Calculated properties

Compound; Symmetry; Functional; Electronic permittivity behind the polarons
Zn2SnSe4; I-4; perturbation theory for the dielectric response (r2SCAN); 7.26